Relaxed structures from a DFT study of interstitial O near the interface of amorphous HfO2 on amorphous InGa3Zn2O8

They can include metastable forms and reference structures, such as a clean host or a free molecule. Learned potentials proposed many of the starting structures, and made any amorphous part.

A periodic cell (Ga30Hf40In10O161Zn20, charge -2), relaxed in r2SCAN:
261
Lattice="11 0 0 0 11 0 0 0 25.96" pbc="T T T"
O 6.307 8.393 0.04
Ga 0.878 4.84 0.193
O 0.663 1.328 0.36
Ga 1.823 9.344 0.544
O 4.307 0.001 0.661
O 4.45 5.83 0.651
O 0.525 8.053 0.839
O 3.468 8.479 0.89
Zn 4.832 1.9 1.023
O 10.292 5.821 0.962
In 9.764 2.412 1.089
O 7.732 9.951 1.344
Zn 7.32 0.814 1.738
O 1.845 5.474 1.681
O 7.144 5.756 1.804
Zn 7.07 7.928 1.815
In 9.815 9.782 1.826
O 1.064 10.354 1.932
Ga 1.436 1.266 2.128
Ga 4.516 9.746 2.072
O 3.191 2.006 2.175
O 6.344 2.486 2.199
Ga 0.551 6.747 2.281
O 9.009 7.739 2.323
O 0.617 2.998 2.384
In 3.525 6.715 2.412
O 9.39 0.847 2.493
Ga 8.922 5.604 2.537
O 8.976 3.707 2.584
Zn 2.627 3.805 2.697
Zn 5.978 4.375 2.661
O 5.246 8.04 2.864
O 5.772 10.984 2.989
O 1.77 7.831 3.123
O 4.233 4.851 3.37
O 3.365 10.129 3.462
O 10.623 5.782 3.566
Zn 4.065 0.957 3.704
Zn 7.826 2.665 3.738
Ga 1.547 9.624 3.735
Ga 0.143 4.028 3.888
O 10.348 9.588 3.944
O 1.231 0.724 4.071
O 8.221 6.036 4.301
In 10.151 0.716 4.532
In 9.094 7.929 4.503
Ga 6.751 10.607 4.473
O 1.883 4.223 4.559
Ga 5.455 7.843 4.724
O 7.128 8.846 4.681
O 6.532 3.666 4.785
O 8.042 0.953 4.913
O 3.475 6.851 4.859
O 10.223 2.908 5.032
O 3.705 1.958 5.238
Ga 3.436 5.017 5.159
Ga 7.24 5.168 5.54
O 1.667 9.269 5.588
O 5.913 6.4 5.722
O 5.887 0.205 5.972
In 1.955 1.213 6.061
Zn 5.118 2.91 6.057
Ga 2.779 7.957 6.142
O 4.586 8.633 6.317
O 9.819 7.848 6.432
O 10.881 0.261 6.521
Ga 7.493 1.036 6.796
Ga 10.468 3.314 6.831
O 4.109 4.494 6.796
Zn 0.117 9.232 6.758
Ga 4.786 10.299 7.124
O 7.988 5.059 7.214
O 10.576 5.09 7.192
O 3.105 0.004 7.427
O 6.347 2.342 7.449
O 1.074 2.575 7.377
O 9.089 2.222 7.54
Zn 5.686 7.158 7.456
Ga 9.163 6.534 7.573
O 2.037 7.326 7.69
O 8.397 10.642 7.661
O 7.488 7.514 8.111
Ga 9.985 0.538 8.176
Zn 0.921 5.777 8.283
O 5.916 10.162 8.521
In 7.713 3.557 8.712
Ga 4.18 4.648 8.748
Ga 7.544 9.262 8.733
O 0.489 9.835 8.658
O 4.547 6.575 8.892
Zn 5.309 1.647 9.012
Ga 2.33 10.408 9.021
O 3.749 2.902 9.143
O 10.277 6.856 9.132
Zn 1.806 2.557 9.157
Ga 2.804 7.322 9.471
O 3.491 9.053 9.487
O 5.98 4.517 9.609
O 2.346 5.418 9.618
O 9.854 0.91 9.969
O 7.044 1.936 9.959
Ga 10.77 8.706 10
O 8.961 9.162 9.988
O 1.907 0.795 10.084
O 4.437 0.462 10.185
O 8.97 4.156 10.269
In 6.253 6.47 10.34
O 6.408 8.65 10.46
O 0.751 3.204 10.608
Ga 9.598 5.844 10.583
O 1.358 7.896 10.65
Ga 4.906 9.755 10.573
Ga 8.247 0.918 10.909
O 8.155 6.766 11.139
Zn 0.441 0.475 11.175
Ga 1.687 4.614 11.348
In 3.691 1.783 11.579
Zn 6.637 3.071 11.618
Ga 7.967 8.664 11.591
O 0.022 5.514 11.669
O 3.383 3.904 11.785
O 10.932 9.607 11.846
O 4.883 6.666 11.901
In 10.032 3.211 11.996
O 7.918 10.531 12.051
O 8.225 2.122 12.364
O 4.503 9.523 12.359
O 5.603 1.501 12.454
Ga 1.017 8.124 12.554
O 10.713 1.264 12.742
Ga 4.485 5.068 12.656
O 2.079 6.438 12.944
O 2.492 0.948 13.029
O 6.088 4.236 13.002
Zn 5.588 8.107 13.149
Zn 9.653 10.611 13.097
O 1.019 3.708 13.268
O 7.501 8.182 13.309
O 10.493 7.463 13.476
O 9.445 4.516 13.643
Zn 3.317 10.251 13.624
Hf 0.194 5.583 13.833
Hf 6.803 1.122 13.993
O 1.964 8.736 14.124
Hf 1.129 1.916 14.166
O 4.235 5.281 14.512
Zn 8.773 7.345 14.492
O 8.542 0.06 14.654
Hf 3.096 6.967 14.737
O 5.098 2.093 14.996
O 4.853 8.031 14.958
O 7.546 2.721 15.071
Hf 5.815 4.028 15.095
O 10.318 2.468 15.221
O 0.402 0.096 15.273
O 5.946 10.688 15.294
O 1.598 5.705 15.369
O 3.127 10.585 15.539
Hf 9.039 4.093 15.643
O 2.295 2.458 15.703
O 7.233 5.347 15.66
O 10.055 5.91 15.662
Hf 9.672 0.808 16.063
O 7.957 8.052 16.113
Hf 1.429 9.569 16.18
Hf 4.493 0.789 16.356
Hf 6.121 8.907 16.375
O 2.594 7.743 16.631
O 10.92 8.133 16.731
O 0.042 4.014 17.098
O 5.409 4.078 17.113
Hf 0.643 6.247 17.05
Hf 1.857 3.124 17.453
O 10.085 10.389 17.52
O 8.42 4.316 17.637
O 5.445 7.316 17.582
O 6.007 1.272 17.694
Hf 6.801 5.69 17.758
Hf 9.081 8.531 17.763
O 4.816 9.886 17.759
O 9.38 1.832 17.858
O 2.122 10.113 17.943
O 3.514 1.917 18
O 2.251 5.033 18.035
O 7.416 9.736 17.951
Hf 3.62 8.19 18.41
O 0.96 1.691 18.59
O 8.214 6.887 18.672
Hf 5.328 2.917 18.824
Hf 9.949 3.669 18.821
O 10.723 5.797 18.881
O 1.628 7.614 19.052
Hf 10.124 0.478 19.223
Hf 6.476 0.043 19.287
Hf 2.689 0.482 19.4
O 6.074 4.845 19.46
O 10.095 8.469 19.584
O 3.832 6.586 19.723
O 6.956 2.158 19.855
Hf 1.766 5.716 19.927
O 4.666 0.965 20.053
O 3.315 9.503 20.104
O 0.787 3.904 20.195
O 8.823 4.569 20.238
O 8.413 10.855 20.162
O 0.775 10.81 20.254
O 4.197 3.483 20.444
Hf 9.439 6.524 20.423
O 9.841 2.149 20.451
Hf 0.902 8.804 20.565
O 6.174 9.782 20.974
O 2.367 1.654 21.143
Hf 4.747 5.377 21.163
Hf 7.647 3.306 21.336
O 0.373 6.797 21.288
O 8.052 7.699 21.339
Hf 0.555 2.373 21.493
O 2.645 5.594 21.74
Hf 8.13 9.643 21.828
Hf 4.388 9.07 21.872
Hf 4.228 2.05 22.01
O 6.633 4.925 22.009
O 10.278 9.463 21.979
O 5.316 7.209 22.063
O 2.286 8.445 22.141
O 6.239 2.165 22.535
O 9.127 5.702 22.471
O 4.226 10.992 22.529
O 4.25 4.005 22.922
O 8.704 2.836 22.995
Hf 7.256 6.675 22.976
O 0.457 3.521 23.105
Hf 1.633 6.768 23.075
O 0.429 0.958 23.213
O 7.261 8.7 23.54
O 8.691 10.776 23.512
Hf 10.687 10.172 23.772
Hf 9.627 4.422 23.932
O 3.167 1.731 24.026
O 0.328 8.204 23.988
O 4.287 8.962 24.008
Hf 7.114 2.195 24.431
O 3.124 6.388 24.354
O 0.32 5.797 24.531
O 5.831 5.962 24.483
Hf 1.268 2.195 24.639
Hf 3.927 10.883 24.566
O 6.084 0.312 24.694
Hf 4.155 4.503 24.819
O 8.497 6.479 24.775
O 1.915 10.286 24.941
O 8.034 3.9 25.143
Hf 7.517 9.972 25.178
Hf 4.656 7.467 25.335
O 5.433 3.007 25.426
Hf 10.19 7.351 25.413
O 10.685 3.49 25.528
O 2.333 3.836 25.458
O 9.618 9.412 25.525
O 8.245 1.24 25.882
Zn 7.128 5.417 25.898

A periodic cell (Ga30Hf40In10O161Zn20, charge -2), relaxed in r2SCAN:
261
Lattice="11 0 0 0 11 0 0 0 25.96" pbc="T T T"
O 6.277 8.394 0.011
Ga 0.835 4.872 0.185
O 0.602 1.335 0.353
Ga 1.8 9.336 0.564
O 4.489 5.763 0.736
O 4.32 10.977 0.655
O 0.554 8.002 0.793
O 3.44 8.451 0.934
Zn 4.763 1.887 0.986
O 10.238 5.831 0.963
In 9.714 2.439 1.095
O 7.649 9.982 1.33
Zn 7.256 0.859 1.733
O 1.799 5.486 1.692
O 7.151 5.832 1.713
Zn 7.063 7.957 1.787
In 9.739 9.825 1.829
O 0.961 10.347 1.908
Ga 1.368 1.256 2.117
O 3.121 1.999 2.137
O 6.237 2.577 2.136
Ga 4.498 9.75 2.093
Zn 5.719 4.535 2.15
Ga 0.48 6.752 2.278
O 9.017 7.782 2.311
O 0.544 2.988 2.382
O 9.315 0.863 2.482
Ga 8.861 5.603 2.542
In 3.455 6.726 2.518
O 8.897 3.716 2.591
Zn 2.573 3.805 2.665
O 5.239 8.047 2.868
O 5.728 0.037 3.037
O 1.673 7.844 3.154
O 4.198 4.8 3.344
O 3.255 10.179 3.367
O 10.557 5.772 3.581
Zn 3.984 0.982 3.68
Zn 7.575 2.829 3.668
Ga 1.451 9.644 3.728
Ga 0.114 4.021 3.899
O 10.299 9.62 3.954
O 1.169 0.713 4.067
O 8.09 6.096 4.263
In 10.091 0.759 4.521
In 9.093 7.932 4.505
Ga 6.733 10.688 4.513
O 1.858 4.142 4.55
Ga 5.555 7.902 4.71
O 7.172 8.933 4.668
O 3.373 6.717 4.835
O 8.023 1.013 4.937
O 6.48 3.659 4.957
O 10.251 2.895 5.067
Ga 3.416 4.911 5.165
O 3.67 1.88 5.284
Ga 7.175 5.211 5.572
O 1.608 9.277 5.586
O 5.935 6.541 5.852
O 4.41 8.818 5.886
Ga 2.748 7.93 6.04
O 5.926 0.281 6.063
In 1.929 1.065 6.07
Zn 5.098 2.825 6.107
O 10.798 0.193 6.536
O 9.787 7.827 6.46
Ga 7.563 1.092 6.816
Ga 10.544 3.28 6.848
O 4.095 4.428 6.813
Zn 0.097 9.202 6.788
Ga 4.793 10.223 7.016
O 8.129 4.986 7.133
O 10.713 5.048 7.209
O 1.088 2.422 7.428
O 6.423 2.386 7.488
O 3.157 10.942 7.453
O 9.15 2.206 7.569
Ga 9.277 6.437 7.596
Zn 5.769 7.388 7.55
O 2.153 7.315 7.681
O 8.32 10.701 7.864
O 5.924 9.29 8.068
Ga 10.003 0.547 8.212
Zn 1.054 5.753 8.293
O 7.66 7.277 8.358
In 7.812 3.58 8.718
Ga 4.277 4.63 8.749
O 0.61 9.8 8.678
Ga 7.669 9.126 8.781
O 4.645 6.543 8.907
Zn 5.458 1.713 9.015
Ga 2.424 10.32 9.037
Zn 1.947 2.467 9.142
O 10.431 6.812 9.137
O 3.869 2.854 9.168
Ga 2.919 7.251 9.472
O 6.078 4.488 9.604
O 2.46 5.339 9.633
O 3.562 8.991 9.596
O 4.795 0.31 10.046
O 10.003 0.894 10.011
O 7.205 1.932 9.993
Ga 10.913 8.667 10.018
O 9.119 9.123 10.028
O 2.183 0.721 10.158
O 9.103 4.161 10.253
In 6.474 6.454 10.252
O 6.592 8.714 10.467
O 0.902 3.063 10.63
Ga 9.747 5.843 10.599
O 1.452 7.79 10.664
Ga 4.987 9.62 10.658
Ga 8.382 0.87 10.939
Zn 0.616 0.515 11.174
O 8.313 6.744 11.223
Ga 1.843 4.462 11.387
In 3.936 1.632 11.49
Zn 6.766 2.982 11.674
O 0.135 5.355 11.691
Ga 8.125 8.644 11.654
O 3.587 3.806 11.75
O 5.101 6.628 11.844
O 0.155 9.619 11.853
In 10.16 3.182 11.966
O 8.128 10.504 12.118
O 8.389 2.085 12.396
O 4.634 9.412 12.414
O 5.805 1.362 12.466
Ga 4.654 5.033 12.56
Ga 1.157 8.083 12.555
O 10.897 1.288 12.788
O 2.758 0.851 12.992
O 6.255 4.211 13.01
O 2.199 6.417 12.979
Zn 5.736 7.989 13.195
Zn 9.94 10.523 13.159
O 1.304 3.692 13.265
O 10.608 7.399 13.407
O 7.628 8.154 13.36
Zn 3.513 10.163 13.704
O 9.697 4.298 13.769
Hf 0.316 5.531 13.843
Hf 7.092 0.988 14.016
Hf 1.412 1.865 14.086
O 2.073 8.698 14.151
O 4.317 5.281 14.428
Zn 8.894 7.349 14.559
O 8.768 10.854 14.66
Hf 3.16 6.945 14.772
O 5.555 2.173 14.952
O 4.908 8 14.962
Hf 5.845 4.142 15.067
O 0.518 0.033 15.154
O 8.233 2.308 15.284
O 6.008 10.705 15.28
O 1.672 5.631 15.431
O 2.791 2.327 15.57
O 0.05 2.481 15.579
O 7.404 5.218 15.615
O 10.111 5.994 15.618
O 3.284 10.543 15.588
Hf 9.212 4.088 15.792
Hf 9.781 0.939 16.002
Hf 1.49 9.576 16.137
Hf 4.478 1.028 16.209
O 7.917 7.989 16.157
Hf 6.124 8.954 16.419
O 2.619 7.712 16.652
O 10.946 8.19 16.716
Hf 1.718 3.073 17.142
O 5.429 4.122 17.07
O 10.948 4.212 17.139
Hf 0.676 6.303 17.082
O 10.031 10.479 17.442
O 5.445 7.291 17.567
O 5.889 1.3 17.659
O 8.431 4.366 17.711
Hf 9.092 8.586 17.733
O 9.43 1.929 17.842
Hf 6.841 5.715 17.791
O 4.883 9.823 17.932
O 7.432 9.782 17.916
O 2.106 10.157 17.917
O 3.443 2.009 17.954
O 2.181 4.871 18.057
Hf 3.638 8.172 18.433
O 0.953 1.804 18.501
O 8.227 6.94 18.692
Hf 5.249 2.959 18.794
Hf 9.982 3.724 18.908
O 10.736 5.853 18.93
O 1.622 7.59 19.023
Hf 6.371 0.028 19.234
Hf 10.04 0.51 19.182
Hf 2.632 0.566 19.328
O 6.064 4.872 19.45
O 10.11 8.537 19.547
O 3.811 6.556 19.7
O 6.875 2.181 19.808
Hf 1.747 5.682 19.923
O 4.584 0.992 20.027
O 3.21 9.504 20.116
O 8.344 10.882 20.121
O 0.721 10.881 20.188
O 0.687 3.954 20.332
O 8.805 4.615 20.279
O 9.8 2.154 20.441
O 4.172 3.515 20.447
Hf 9.441 6.583 20.441
Hf 0.93 8.854 20.525
O 6.116 9.816 20.955
O 2.317 1.689 21.128
Hf 4.718 5.396 21.176
Hf 7.577 3.327 21.291
O 0.374 6.867 21.29
O 8.027 7.752 21.325
Hf 0.496 2.339 21.523
O 2.626 5.642 21.752
Hf 8.086 9.696 21.804
Hf 4.339 9.098 21.869
Hf 4.178 2.059 21.993
O 6.604 4.956 22.01
O 5.28 7.242 22.032
O 10.247 9.524 21.951
O 2.254 8.497 22.174
O 4.182 0.008 22.531
O 6.194 2.186 22.508
O 9.113 5.772 22.483
O 8.671 2.858 22.938
O 4.205 4.013 22.914
Hf 7.22 6.728 22.956
O 0.423 3.51 23.13
Hf 1.601 6.813 23.079
O 0.412 0.96 23.229
O 7.204 8.751 23.506
O 8.652 10.809 23.509
Hf 10.636 10.187 23.761
Hf 9.615 4.427 23.884
O 3.135 1.743 24.039
O 0.271 8.23 23.971
O 4.273 8.956 24.024
Hf 7.082 2.22 24.401
O 3.073 6.397 24.411
O 0.281 5.818 24.518
O 5.765 5.988 24.467
Hf 3.895 10.887 24.567
O 6.052 0.339 24.668
Hf 1.235 2.215 24.657
Hf 4.116 4.509 24.799
O 8.444 6.575 24.753
O 1.915 10.284 24.969
O 8.001 3.941 25.076
Hf 7.468 9.991 25.162
O 5.399 3.022 25.407
Hf 10.156 7.378 25.413
Hf 4.606 7.475 25.374
O 10.639 3.517 25.531
O 2.297 3.854 25.469
O 9.575 9.434 25.534
Zn 7.147 5.488 25.813
O 8.189 1.287 25.882

A periodic cell (Ga30Hf40In10O161Zn20, charge -2), relaxed in r2SCAN:
261
Lattice="11 0 0 0 11 0 0 0 25.96" pbc="T T T"
O 6.273 8.412 0.024
Ga 0.841 4.87 0.2
O 0.576 1.327 0.375
Ga 1.792 9.372 0.569
O 4.25 10.987 0.647
O 4.495 5.759 0.722
O 0.557 8.033 0.805
O 10.253 5.865 0.943
O 3.425 8.469 0.914
Zn 4.727 1.888 0.987
In 9.71 2.436 1.109
O 7.693 9.97 1.339
O 1.816 5.521 1.679
O 7.158 5.905 1.722
Zn 7.262 0.862 1.76
Zn 7.055 8.008 1.826
In 9.751 9.857 1.894
O 0.971 10.367 1.942
Zn 5.692 4.585 2.033
O 3.11 2.006 2.144
O 6.207 2.628 2.099
Ga 4.457 9.778 2.095
Ga 1.356 1.294 2.151
Ga 0.511 6.799 2.282
O 0.546 3.041 2.361
O 9.027 7.805 2.365
O 8.886 3.784 2.508
Ga 8.889 5.673 2.536
In 3.452 6.737 2.495
O 9.251 0.911 2.562
Zn 2.598 3.816 2.672
O 5.191 8.075 2.848
O 5.744 0.053 2.942
O 1.701 7.891 3.171
O 4.236 4.81 3.313
O 3.288 10.226 3.447
O 10.588 5.813 3.548
Zn 7.513 3.005 3.551
Zn 4.063 1.025 3.74
Ga 1.46 9.706 3.767
Ga 0.117 4.071 3.876
O 10.294 9.664 4.021
O 1.117 0.789 4.072
O 8.193 6.049 4.314
O 1.857 4.256 4.516
In 9.043 7.97 4.545
Ga 6.631 10.601 4.48
In 9.997 0.801 4.641
O 7.061 8.836 4.636
Ga 5.446 7.796 4.697
O 3.497 6.749 4.774
O 10.175 2.972 5.02
O 3.696 2.266 5.099
O 6.653 3.552 5.088
Ga 3.504 4.862 5.134
O 7.965 0.683 5.191
Ga 7.279 5.161 5.615
O 1.614 9.283 5.593
O 5.947 6.397 5.741
O 5.524 0.162 5.843
In 1.953 1.454 5.95
Ga 2.717 7.903 5.97
Zn 5.188 2.781 6.186
O 4.523 8.581 6.233
O 9.68 7.996 6.514
O 10.917 0.464 6.617
Zn 0.025 9.406 6.722
Ga 10.482 3.483 6.769
O 4.184 4.46 6.811
O 10.632 5.281 6.949
Ga 7.125 0.553 6.961
O 1.204 2.934 7.217
Ga 4.563 10.173 7.226
O 3.061 0.286 7.304
O 8.034 5.127 7.312
Zn 5.685 7.264 7.4
O 2.072 7.187 7.501
O 6.424 2.175 7.574
Ga 9.251 6.546 7.584
O 9.361 2.501 7.823
O 8.548 10.674 7.848
Zn 1.003 5.707 8.155
O 6.139 10.363 8.188
Ga 9.974 0.769 8.277
O 7.394 7.566 8.326
O 0.544 9.79 8.603
Ga 4.254 4.662 8.734
In 7.747 3.498 8.753
O 3.566 9.202 8.789
Ga 2.286 10.493 8.806
O 4.611 6.645 8.884
Ga 7.659 9.34 8.902
Zn 1.757 2.73 8.978
O 3.809 2.873 9.13
Zn 5.463 1.589 9.18
O 10.337 6.682 9.159
Ga 2.933 7.468 9.159
O 2.433 5.366 9.449
O 6.061 4.6 9.526
O 1.853 0.876 9.885
Ga 10.979 8.63 9.941
O 9.189 9.008 10.02
O 9.875 0.977 10.129
In 6.417 6.635 10.144
O 7.162 1.963 10.196
O 4.488 0.458 10.327
O 1.604 7.778 10.456
O 8.887 4.082 10.564
Ga 9.614 5.786 10.65
O 6.683 9.093 10.599
O 1.168 3.188 10.766
Zn 0.466 0.434 11.118
In 3.311 2.019 11.109
Ga 8.263 0.812 11.229
O 8.215 6.767 11.212
Ga 1.903 4.9 11.261
Ga 5.437 10.311 11.355
Zn 7.314 3.378 11.729
O 3.538 4.069 11.663
O 0.088 5.389 11.655
Ga 8.262 8.662 11.706
O 0.427 9.57 11.714
O 5.275 6.608 11.87
In 10.382 3.068 12.089
O 8.813 10.369 12.271
O 6.478 0.441 12.372
Ga 1.283 8.074 12.439
Ga 4.813 5.005 12.511
O 4.454 9.261 12.451
O 8.519 2.048 12.614
O 2.16 6.399 12.8
O 3.13 1.115 12.946
O 0.259 1.249 12.902
O 6.113 3.859 13.103
Zn 5.747 7.971 13.216
O 10.64 7.503 13.344
Zn 10.373 10.39 13.339
O 1.243 3.741 13.441
O 7.622 8.199 13.384
O 9.629 4.339 13.699
Zn 3.473 10.277 13.662
Hf 0.235 5.577 13.798
Hf 1.806 2.008 14.148
O 2.134 8.684 14.1
Hf 7.279 0.897 14.16
O 4.216 5.285 14.291
Zn 8.992 7.593 14.567
Hf 3.147 6.961 14.694
O 4.931 7.878 14.995
O 5.738 1.968 15.053
O 0.107 10.449 15.083
O 8.548 10.733 15.084
Hf 5.365 3.915 15.189
O 5.868 10.526 15.224
O 8.583 2.28 15.323
O 1.614 5.748 15.326
O 2.905 10.931 15.417
O 3.205 2.795 15.553
O 7.042 5.027 15.613
O 10.02 6.022 15.553
Hf 8.913 4.234 15.667
O 0.674 1.872 15.84
Hf 9.857 0.843 16.105
Hf 1.46 9.474 16.137
O 7.944 7.886 16.209
Hf 4.587 0.745 16.289
Hf 6.139 8.852 16.389
O 2.631 7.722 16.603
O 10.91 8.111 16.798
O 10.906 4.062 16.922
Hf 0.581 6.191 17.012
Hf 1.822 2.987 17.171
O 5.272 4.059 17.191
O 5.43 7.288 17.631
O 4.688 9.853 17.554
O 9.982 10.42 17.604
O 5.965 1.23 17.725
O 8.407 4.373 17.66
Hf 6.764 5.656 17.817
Hf 9.05 8.544 17.808
O 3.446 1.84 17.937
O 9.481 1.869 17.911
O 2.047 10.141 17.903
O 2.094 4.86 17.993
O 7.324 9.679 18.018
Hf 3.611 8.162 18.398
O 0.988 1.83 18.677
O 8.161 6.876 18.733
Hf 10.012 3.685 18.818
Hf 5.245 2.864 18.861
O 10.706 5.79 18.859
O 1.633 7.592 19.046
Hf 6.494 0.059 19.346
Hf 10.113 0.513 19.28
Hf 2.646 0.503 19.362
O 6.059 4.801 19.481
O 3.795 6.475 19.649
O 10.072 8.433 19.605
O 6.929 2.149 19.861
Hf 1.756 5.681 19.892
O 4.635 0.973 20.044
O 3.364 9.483 20.054
O 8.806 4.543 20.201
O 0.776 10.791 20.232
O 8.403 10.867 20.191
O 0.684 3.979 20.321
Hf 9.417 6.496 20.429
O 9.813 2.16 20.51
O 4.136 3.472 20.452
Hf 0.875 8.782 20.549
O 6.168 9.802 20.994
O 2.342 1.64 21.163
Hf 4.713 5.361 21.162
Hf 7.648 3.307 21.332
O 0.362 6.794 21.287
O 8.059 7.704 21.361
Hf 0.543 2.388 21.521
O 2.633 5.614 21.733
Hf 4.37 9.074 21.86
Hf 8.126 9.646 21.859
Hf 4.19 2.04 22.025
O 6.605 4.92 22.01
O 5.289 7.212 22.007
O 10.265 9.489 21.984
O 2.28 8.451 22.114
O 9.089 5.66 22.439
O 6.209 2.17 22.53
O 4.199 10.985 22.529
O 4.212 4.003 22.913
O 8.677 2.831 23.01
Hf 7.222 6.681 22.951
O 0.444 3.52 23.148
Hf 1.62 6.777 23.068
O 0.408 0.971 23.236
O 7.218 8.716 23.532
O 8.673 10.787 23.532
Hf 10.675 10.188 23.788
Hf 9.613 4.426 23.927
O 3.139 1.731 24.039
O 0.33 8.226 23.973
O 4.26 8.938 24.015
Hf 7.077 2.216 24.431
O 3.094 6.386 24.398
O 0.3 5.812 24.513
O 5.787 5.995 24.476
Hf 3.893 10.875 24.561
O 6.049 0.321 24.694
Hf 1.231 2.204 24.673
O 8.502 6.532 24.708
Hf 4.115 4.507 24.795
O 1.883 10.303 24.957
O 7.993 3.939 25.119
Hf 7.489 9.988 25.179
O 5.384 3.017 25.407
Hf 10.19 7.386 25.404
Hf 4.618 7.483 25.373
O 10.65 3.514 25.546
O 2.304 3.847 25.476
O 9.603 9.428 25.538
Zn 7.187 5.525 25.826
O 8.185 1.272 25.907
